First-principles data

GeSiO4 (I-4) was studied in r²SCAN, where its theoretical direct band gap equals 5.566 eV.